Simulation summary

Task: estimate the kinetic Monte Carlo on BEEF-vdW (VASP) result for oxygen on the W(110)-supported Mo monolayer following 3 L O2 exposure at 300 K.
Answer: Θ(O) 0.53 ML